{"compound": "near-interfacial nitrogen vacancy in the Al2SiO5/GaN(0001) system", "system": "1.5 Å into the GaN from interface 1, the Ga face, (0001), of GaN against Al2SiO5, at a site bonded to 4 Ga", "method": "HSE06 hybrid DFT", "remark": "one site in one model; one charge is only metastable; the defect moves or rebonds away from this site; this method missed its lab check; includes rebonding", "ε_vert(0→+1) − E_VBM(GaN) [eV]": 1.78, "Franck-Condon shift in the final state of the 0 → +1 charge transition [eV]": 1.66, "1D configuration coordinate offset ΔQ, charge states +1/0 [amu^½ Å]": 16.8}
{"compound": "interface-adjacent H interstitial at the coherent Al0.5Ga0.5N/GaN(0001) heterointerface", "system": "0.1 Å into the Al0.5Ga0.5N from interface 2, the N face, (000-1), of GaN against Al0.5Ga0.5N, bonded to 1 Ga + 1 N at charge +1, bonded to 2 Al + 1 Ga at charge -1", "method": "HSE06 hybrid DFT", "remark": "one site in one model; one charge is only metastable; this method missed its lab check; includes rebonding", "ε_vert(0→+1) − E_VBM(GaN) [eV]": -0.07, "Franck-Condon shift in the final state of the 0 → +1 charge transition [eV]": 3.69, "1D configuration coordinate offset ΔQ, charge states +1/0 [amu^½ Å]": 6.9}